Calculated properties

According to DFT (PBE), Hg1 S1 Te2 Zn2 (P3m1) has a volume of 28.6 Å^3/atom.

At the CHGNet 0.3.0 (machine-learned potential) level, ScGaAl2O6 (R3) (+1.2% biaxial strain in the (10-10) plane) shows a volume of 10.0 Å^3/atom.

At the rSCAN level, C15 ZrCo<sub>2</sub> (Fd-3m) (spin polarization neglected) (remark: doubtful: it includes the strain energy of another functional's geometry) shows an energy relative to the ferromagnetically initialized state of 108.6 meV per Co atom.

At the DFT (PBEsol) level, Ga1 In1 N1 Sb1 (Pmm2) shows a formation energy of 0.07 eV atom⁻¹.

According to DFT (r2SCAN), CoMnBO4 (P21/c) has a magnetic moment per atom of 0.00 μB/atom.

According to DFT (PBE), ordered Ga<sub>0.2</sub>Al<sub>0.8</sub>As<sub>0.8</sub>Sb<sub>0.2</sub> (R3m) (biaxial ε<sub>∥</sub> = -0.8%, (0001) plane) has a relative change in the (0001) interplanar spacing of 0.383 %.

According to HSE06@PBE, Br1 F5 Pb3 (Cmc2<sub>1</sub>) (pressure: 4.5 GPa) has a theoretical lowest direct bandgap of 4.809 eV.

At the DFT (PBE) level, hafnium tin titanium oxide (HfSnTi<sub>2</sub>O<sub>8</sub>) (P2) (remark: doubtful) shows a m<sub>h</sub>* (harmonic average over directions) of 2.699 m₀.

At the DFT (PBE) level, ordered Sn<sub>0.5</sub>Ge<sub>0.5</sub>Pb<sub>3</sub> (Amm2) (remark: doubtful) shows an average DOS within approximately ±0.2 eV of the Fermi level of 0.480 states/eV per atom.

According to DFT (PBEsol), delafossite AuAlO<sub>2</sub> (R-3m) (starting from the R-3m structure) has a volume of 11.1 Å^3/atom.

At the MACE-MPA-0 (machine-learned potential) level, the Co-Fe-Ni compound Co<sub>3</sub>Fe<sub>2</sub>Ni (Pmm2) shows a volume of 11.3 Å^3/atom.

At the DFT (PBE) level, barium monoferrite (BaFe<sub>2</sub>S<sub>4</sub>) (biaxial ε<sub>∥</sub> = +0.8%, (001) plane) shows a magnetic moment per atom of 0.00 μB/atom.

At the DFT (PBEsol) level, tungsten tantalum nitride (WTaN<sub>2</sub>) (P3m1) shows an average DOS within approximately ±0.2 eV of the Fermi level of 0.751 states/eV per atom and an average Fermi velocity of 2.822 10⁵ m/s.

At the PBE+U level, Li2 O8 Sb1 V3 (R-3m) shows a volume of 11.4 Å^3/atom.

According to r2SCAN+D3(BJ), rock-salt AgBr (Fm-3m) has a theoretical lowest direct bandgap of 3.273 eV. Experiment gives AgBr (phase not stated) a smallest direct gap of 4.44 eV (4.2 K, exciton peak plus binding energy, optical absorption).

According to DFT (LDA), cubic HfB has an average DOS within approximately ±0.2 eV of the Fermi level of 0.529 states/eV per atom and an average Fermi velocity of 6.950 10⁵ m/s.